Calculated properties

| formula | space group | case | theory | remark | computed band gap [eV] |
|---|---|---|---|---|---|
| Ag4Zn7In4SnTe16 | I-4 | start: HSE06 | GW (G0W0@HSE06) | - | 0.74 |
| NaBi3O4I2 | Amm2 | - | HSE06 hybrid DFT | - | 2.67 |
| Ag2HgSiSe4 | I-42m | - | DD-RSH-CAM with spin-orbit coupling | - | 1.13 |
| Al7BN8 | Cm | - | HSE06 hybrid DFT | - | 5.08 |
| MnPd5S | P4/mmm | - | HSE06 hybrid DFT | - | 0.00 |
| MgCd3Se4 | P-43m | - | HSE06 hybrid DFT | - | 1.98 |
| GdAuZn2 | Fm-3m | - | r2SCAN meta-GGA | - | 0.00 |
| CdGeO3 ilmenite | R-3 | - | DD-r²SCANH with spin-orbit coupling | - | 4.47 |
| LiBaAs | P-6m2 | - | HSE06 hybrid DFT | - | 1.22 |
| Na2AsS3 | C2/m | - | r2SCAN meta-GGA | - | 2.30 |
| melilite-type Nd2Be2GeO7 | - | - | HSE06 hybrid DFT | 4f levels left out | 6.18 |
| Hf7SiO16 | Pc | - | r2SCAN meta-GGA | - | 5.10 |